DFT results

When a two-dimensional structure of Hf<sub>3</sub>S<sub>4</sub>Se<sub>2</sub> [#8] (1 monolayer) is calculated with HSE06@PBE, the calculated bandgap energy is 1.67 eV.